Compound  Space group  Functional  Result
Ba2CaC3N6  C2/m  DFT (LDA)  formation energy -0.97 eV per atom
Cu2GaAlS4  I-42m  DFT-r2SCAN  volume 18.4 Å³ per atom
TaNi2Si2  I4/mmm  DFT-r2SCAN  volume 12.6 Å³ per atom
InGa4BAs6  P3m1  DFT-HSE06  computed band gap 0.18 eV